Calculated properties

Formula  Space group  Theory  Remark  B0 [GPa]
orthorhombic Nb-V-Cr-Co compound Nb₃VCr₂Co₂  Cmmm  DFT-PBEsol  -  226
Co2FeSi  Fm-3m  DFT (r2SCAN)  -  226
orthorhombic Ru-Al-Co compound RuAlCo  Pmm2  PET-OMat-S (machine-learned potential)  not the ground state  200
rhombohedral Sb₂AsTe  R-3m  PET-OMat-S (machine-learned potential)  -  65